{"compound": "Zn3BeS4", "space_group": "R3m", "method": "HSE", "computed minimum vertical gap between the valence and conduction bands [eV]": 3.83}
{"compound": "TiO(SO4)", "space_group": "C2/c", "method": "HSE", "computed minimum vertical gap between the valence and conduction bands [eV]": 4.33}